bare Ir(111), intact adsorbed HI, coverage 0.98 per nm²; r2SCAN on r2SCAN+rVV10 geometries (remark: at best metastable, as a reacted form is lower); electron work function (EWF) with adsorbate 4.72 eV
bare (111)-oriented copper surface, intact adsorbed ZrCp(NMe2)3, surface coverage 0.67 nm⁻²; r2SCAN on r2SCAN+rVV10 geometries; electron work function (EWF) with adsorbate 3.38 eV